Compound, Symmetry, System, Method, Remark, Highest zone-center phonon [cm⁻¹]
Zr2TiNb6, Fmmm, at 6 GPa, PET-MAD-S 1.6 (machine-learned potential), without LO-TO splitting, 190
Ni9Mo2Ti, Fmmm, -, PET-OMat-S (machine-learned potential), without LO-TO splitting, 268